Q: What does r2SCAN+D3(BJ) give for a neutral S antisite on the Se site (site 1 of 2) in Mo$_{3}$VS$_{6}$Se$_{2}$ in #156 (supercell of 36 atoms)?
A: The average DOS within approximately ±0.4 eV of the Fermi level is 0.124 states/eV per atom, the spin polarisation in the vicinity of the Fermi level is -41.21 %, the total magnetic moment per cell is 2.829 Bohr magnetons and the largest local magnetic moment (spin contribution) is 0.946 Bohr magnetons.

Q: What does r2SCAN+rVV10 give for BaNiGa2 in Cmcm?
A: The average DOS within approximately ±0.4 eV of the Fermi level is 0.541 states/eV per atom.

Task: estimate the PBEsol result for Ti2NbWCo2 in I4/mmm.
Answer: average DOS within approximately ±0.4 eV of the Fermi level 0.984 states/eV per atom, Hill-averaged shear modulus G$_{H}$ 54.47 GPa, VRH Young's modulus 150.2 GPa, highest Γ-point phonon frequency of the simulation cell 308.4 cm^-1, ΔE$_{mix}$ vs. P4/mmm Ti$_{3}$WCo$_{2}$ and P4/mmm Nb$_{3}$WCo$_{2}$ -21.33 meV per atom and Poisson's ratio (Hill) 0.379

Task: estimate the r2SCAN result for Mn$_{4}$Co$_{3}$ in #148.
Answer: average DOS within approximately ±0.4 eV of the Fermi level 0.795 states/eV per atom, spin polarisation in the vicinity of the Fermi level 57.06 % and largest local magnetic moment (spin contribution) 3.633 Bohr magnetons

Task: estimate the PBEsol result for Hf$_{3}$ZrIn$_{4}$N$_{8}$ in #107.
Answer: average DOS within approximately ±0.4 eV of the Fermi level 0.200 states/eV per atom and ΔE$_{mix}$ vs. P4/nmm HfInN$_{2}$ and P4/nmm ZrInN$_{2}$ -0.755 meV per atom

Task: estimate the r2SCAN result for Ru$_{2}$RhCo$_{2}$Al$_{5}$ in #1.
Answer: average DOS within approximately ±0.4 eV of the Fermi level 0.406 states/eV per atom

Q: What does HISS give for Ba4PdZn3 in Pmm2?
A: The average DOS within approximately ±0.4 eV of the Fermi level is 0.698 states/eV per atom.

Q: What does SOGGA give for Ru at the Co position in Ti$_{2}$CoAl$_{3}$ in #194 (doped with 25% ruthenium)?
A: The average DOS within approximately ±0.4 eV of the Fermi level is 0.970 states/eV per atom, the spin polarisation in the vicinity of the Fermi level is 2.98 %, the total magnetic moment per cell is 5.606 Bohr magnetons and the largest local magnetic moment (spin contribution) is 0.470 Bohr magnetons.

Q: What does r2SCAN give for a neutral In self-interstitial in Ca$_{2}$InBi$_{5}$ in #139 (supercell of 32 atoms)?
A: The average DOS within approximately ±0.4 eV of the Fermi level is 0.458 states/eV per atom.

Q: What does HSE06 give for a neutral vacant Sr site in SrPtAl$_{6}$ in #123 (supercell of 32 atoms)?
A: The average DOS within approximately ±0.4 eV of the Fermi level is 0.273 states/eV per atom.

Task: estimate the HSEsol result for Hf$_{3}$Ta$_{2}$NbN$_{6}$ in #156.
Answer: average DOS within approximately ±0.4 eV of the Fermi level 0.221 states/eV per atom

Task: estimate the TM result for a neutral vacant Te site (site 2 of 2) in La$_{6}$Ge$_{2}$AsTe$_{3}$ in #2 (supercell of 36 atoms).
Answer: average DOS within approximately ±0.4 eV of the Fermi level 0.392 states/eV per atom